Computed values

DFT-r2SCAN run on Ir3Ga2Al in P4/mmm finished: min. optical phonon freq. at Γ (imag. as negative) = 70.14 cm^-1
DFT-PBEsol run on AuCuHgSiS4 in I-4 finished: ΔH_f = -0.33 eV per atom
PBEsol+DMFT run on Ta2WMo in P4/mmm finished: long-time d-shell moment in the paramagnet (maximum over sites) = 0.088 μ_B, instantaneous d-shell moment (maximum over sites) = 1.726 μ_B, quasiparticle mass renormalisation = 1.032
DFT (LDA) run on AlBN2 in R3m, at 6 GPa finished: mean atomic volume = 7.8 Å^3/atom
DFT-r2SCAN run on ordered Si0.5Ge0.5 in P63mc (remark: doubtful) finished: ⟨ε_∞⟩ = 12.87, zero-frequency electronic refractive index (directional average) = 3.588
PET-OMAD-S (machine-learned potential) run on CaCdCu4O6 in Pmm2 (remark: without LO-TO splitting) finished: top zone-centre optical mode = 611 cm^-1
HISS run on ordered Hg0.5Zn0.5Te in I-42d, P = 4.5 GPa (remark: without LO-TO splitting) finished: top zone-centre optical mode = 213 cm^-1
Stillinger-Weber (force field) run on ordered Cd0.25Zn0.75S0.75Te0.25 in Cm, ε_[100] = +3%, uniaxial finished: strain-induced change in total energy = 6.038 meV atom⁻¹, uniaxial stress (tension positive) = 2.775 GPa
OFR2 run on ZrRhPt in P63/mmc finished: density of states N(E) averaged over approximately E_F ± 0.2 eV = 0.596 states/eV per atom
r2SCAN+rVV10 run on PdAg3N in Pm-3m finished: ΔH_f = 0.47 eV per atom
PET-OMat-S (machine-learned potential) run on TiHfGa6 in P4/mmm finished: ΔH_f = -0.34 eV per atom
HSE03 run on MgHfCu2 in P4/mmm finished: density of states N(E) averaged over approximately E_F ± 0.2 eV = 0.583 states/eV per atom, Fermi velocity averaged over the Fermi surface = 4.927 10⁵ m/s
r2SCAN0 run on Ga3NAs2 in I-4m2, +0.5% (001) biaxial strain finished: theoretical electronic band gap = 1.13 eV
DFT-PBEsol run on YPt3B in P4mm finished: C33 = 274.7 GPa, C44 = 47.55 GPa, direction-averaged Drude plasma frequency = 4.194 eV, ab-plane unscreened plasma frequency = 4.054 eV, unscreened plasma frequency along c = 4.461 eV, ρ × λ (directional average) = 22.42 10⁻¹⁶ Ω m²
DFT (LDA) run on MgZr3 in I4/mmm (remark: doubtful: the average over energy may be far from the value at the Fermi level itself, and can even change the other way) finished: density of states N(E) averaged over approximately E_F ± 0.2 eV = 0.836 states/eV per atom
DFT-PBEsol run on MgAuCu2 in I-4m2 (remark: without LO-TO splitting) finished: top zone-centre optical mode = 292 cm^-1
rev-vdW-DF2 run on HfPtS2Se2 in Cm (remark: doubtful: the cells may differ in a second way, such as a distortion that only some of them made, so their differences needn't come from the stated change) finished: K_0 = 39 GPa
PET-MAD-S 1.6 (machine-learned potential) run on Ca6Mg3CdAl2 in I4mm finished: transverse elastic wave velocity in the polycrystal = 2.803 km s⁻¹, θ_D from the mean sound velocity = 302.0 K
BEEF-vdW run on KNa2Ag3SbP in R3m finished: theoretical direct band gap = 0.955 eV
r2SCAN+rVV10 run on CdSn2I3Br3 in Cm finished: reciprocal of the direction-averaged inverse hole effective mass = 0.746 m_0, maximum zone-centre vibrational frequency of the computational cell = 147.9 cm^-1
DFT-r2SCAN run on GdCuO2 in P63/mmc finished: ΔH_f = -2.50 eV per atom
DFT-HSE06 run on Zr3InB4 in Pmmm finished: mean atomic volume = 13.0 Å^3/atom
SCAN+rVV10 run on Ni5SiAs in P4/mmm, +0.5% uniaxial strain along [001] finished: mean atomic volume = 11.3 Å^3/atom
DFT-r2SCAN run on Si5C in I-4m2, +1.5% (001) biaxial strain finished: mean atomic volume = 16.8 Å^3/atom